Simulation summary

Crystal & Symmetry & Case & Method & Remark & Cl 2p core-level binding energy shift relative to interstitial Cl in charge state +1 [eV] \\
\hline
diamond cubic Si & Fd-3m, cubic & Cl_i-Se_Si associate, charge +1, atom: Cl with 1 Si at 2.06 Å, part of the defect & HSE06 ΔSCF on r2SCAN geometries & such values missed their lab check, which had only other elements; one k-point can split like atoms by about 0.3 eV & -1.28 \\